DFT results

| compound | functional | remark | Zr-F bond length in the transition state (breaking bond) [Å] | TS F···Al distance (bond formation) [Å] | imaginary frequency of the transition state (magnitude, rigid slab) [1/cm] | q_Bader(ads) at the TS [e] | ZPE correction to E_a,fwd [eV] |
|---|---|---|---|---|---|---|---|
| reaction ZrF4* + Al* → ZrF3* + AlF* on Al-terminated D023-ZrAl3(110) | rev-vdW-DF2 | the saddle is only one stage's, and another may be higher; DFT didn't follow the whole path | 3.41 | 1.69 | 49 | -1.59 | 0.00 |